amorphous As29Se38Te33 by r2SCAN with HSE06's shift (remark: a learned potential made the glass; this method failed a lab check: Tauc gap, between like materials) -> calculated optical gap E$_{opt}$ from Tauc extrapolation 1.00 eV
a-Al$_{0.47}$Zr$_{0.3}$Hf$_{0.15}$Si$_{0.08}$O$_{1.765}$ by r2SCAN+rVV10 (remark: a learned potential made the glass) -> material density 5.027 g/cm3, modulus of elasticity in tension 143 GPa, avg. CN of cations 5.44, bond length (mean) 1.971 Å, formation energy relative to the pure elements -3.41 eV atom⁻¹
amorphous As34Sb27Se39 by r2SCAN with HSE06's shift (remark: a learned potential made the glass; this method failed a lab check: Tauc gap, between like materials) -> calculated optical gap E$_{opt}$ from Tauc extrapolation 0.937 eV
amorphous Ta52Ba19Ti17Zr12 oxide by r2SCAN+rVV10 (remark: a learned potential made the glass) -> material density 6.502 g/cm3, modulus of elasticity in tension 85.7 GPa, avg. CN of cations 6.28, bond length (mean) 2.205 Å, formation energy relative to the pure elements -3.24 eV atom⁻¹
amorphous Ge40Se52S8 by r2SCAN with HSE06's shift (remark: a learned potential made the glass) -> n(1550 nm) 2.803
a-Si$_{0.57}$La$_{0.37}$Ge$_{0.06}$O$_{1.815}$ by r2SCAN+rVV10 (remark: a learned potential made the glass) -> material density 4.178 g/cm3, modulus of elasticity in tension 69.8 GPa, avg. CN of cations 5.17, bond length (mean) 2.092 Å, formation energy relative to the pure elements -3.22 eV atom⁻¹
a-La$_{0.65}$Zr$_{0.27}$Hf$_{0.08}$O$_{1.675}$ by r2SCAN meta-GGA (remark: a learned potential made the glass) -> low-frequency dielectric constant 27.2
a-Si$_{0.66}$Al$_{0.22}$B$_{0.12}$O$_{x}$N$_{y}$ (N/(N+O) = 0.18) by r2SCAN with HSE06's shift (remark: a learned potential made the glass) -> calculated optical gap E$_{opt}$ from Tauc extrapolation 5.97 eV, n(633 nm) 1.592